Within DFT (r2SCAN), an In atom (bonded to 6 O; 3.43 Å from the defect) at an O vacancy holding one H (charge +1; as H on metal; the missing O was bonded to 1 In and 2 Ga; nearest metals Ga at 1.7 Å, Ga at 2.2 Å, In at 2.3 Å, In at 3.0 Å and Zn at 3.4 Å) in amorphous 2:1:1 indium-gallium-zinc oxide (remark: not checked against measurements; a learned potential made the glass; without the cell's charged background, about 0.2 eV higher per unit of positive charge; with the core hole its sign may differ) is found to have an initial-state contribution to the In 1s binding energy shift from the average over In atoms in the defect-free film of 0.11 eV and a ΔEB(In 1s, initial state) with respect to the same site in the defect-free cell of 0.10 eV.
An In atom (bonded to 5 O; 3.51 Å from the defect) at an O vacancy holding one H (charge +1; as H on metal; the missing O was bonded to 3 Ga; nearest metals Ga at 1.7 Å, Ga at 2.0 Å, Ga at 2.3 Å, Ga at 3.3 Å and In at 3.5 Å) in amorphous InGaO_x (In/Ga = 1/1) was studied in DFT (r2SCAN) (remark: not checked against measurements; a learned potential made the glass; without the cell's charged background, about 0.2 eV higher per unit of positive charge; with the core hole its sign may differ), where its initial-state contribution to the In 1s binding energy shift from the average over In atoms in the defect-free film equals 0.19 eV and its ΔEB(In 1s, initial state) with respect to the same site in the defect-free cell equals 0.03 eV.